First-principles data

r2SCAN predicts that the symmetric tilt grain boundary in hcp Os with tilt axis [12̄10] and grain boundary plane (101̄3) has a minimum Os–Os separation of 2.57 Å.